First-principles data

DFT (LDA) gives a (112̄0)-oriented surface of Al₃AsGaSb₃ (No. 160) (thickness t = 6.5 Å) an electron affinity of 4.88 eV.
RPBE gives the (11-20) surface of Li3InGa (R3m) (11.5 Å film) (remark: doubtful) a density of states within about 0.2 eV of the Fermi level of 0.313 states/eV per atom.
DFT (LDA) predicts that Hf substituting for V (5-fold site) in NaV3O8 (P21/m) (16.7% Hf) (remark: doubtful: the moment doesn't fit the electron count, so bands are partly filled on this k-mesh) has a net spin moment of the cell of 0.502 μB and a largest spin moment on one atom of 0.267 μB.
DFT-r2SCAN gives a neutral Al antisite on the As site in Al₃As₂P (No. 119) (30-atom simulation cell) a net spin moment of the cell of 1.996 μB and a largest spin moment on one atom of 0.178 μB.